Crystal	Space group	Case	Functional	Near-Fermi-level density of states (DOS, window half-width ≈ 0.2 eV) [states/eV per atom]
lanthanum platinum borocarbide (LaPt2B2C)	#139	(100)-oriented surface, film thickness 9.6 Å	DFT-HSE06	0.298
CuPtZr4(100) slab	#97	film thickness 10.0 Å	r²SCAN+SOC	1.159